Q: What does ωB97X-D3(BJ) give for gaseous CrH⁻ (quintet, anion of: chromium monohydride) (remark: a ground state's spin is unsure)?
A: The Cr–H distance is 1.742 Å.